{"compound": "W5Mo3", "space_group": "R32", "system": "(10-10) surface, 6.1 Å film", "method": "PBEsol", "surface energy [J/m²]": 3.6}
{"compound": "Pb4SnSSe4", "space_group": "R3m, No. 160", "system": "(11-20) slab, 8.5 Å thick layer", "method": "revTPSS", "remark": "doubtful: it includes the strain energy of another functional's geometry", "surface energy [J/m²]": 0.3}